LAK with a full core hole on r2SCAN geometries predicts that an O atom (neighbours Zn at 1.96 Å (which has 4 O), Ga at 2.03 Å (5 O), In at 2.13 Å (5 O), In at 2.29 Å (6 O); 2.71 Å from the defect) at an O vacancy (charge +2; the missing O was bonded to 1 In, 1 Ga and 2 Zn; nearest metals Zn at 2.2 Å, Zn at 2.4 Å, In at 2.4 Å, Ga at 3.0 Å and In at 3.6 Å) in InGaZnO4 with an amorphous structure (1 eV broadening, energy scale calibrated to ZnO's measured peak) (remark: such values missed their lab check; a learned potential made the glass; includes a lasting rearrangement of the glass) has an oxygen K-edge photoabsorption onset (defined by σ reaching 0.25 Mb) of 531.26 eV, a centre of gravity of the oxygen K-edge X-ray absorption spectrum over 528–548 eV of 538.62 eV, an O K-edge XAS peak position (1st of 3 peaks) of 534.0 eV, an O K-edge absorption peak energy (2nd of 3 peaks) of 538.4 eV and an O K-edge absorption peak energy (3rd of 3 peaks) of 541.9 eV.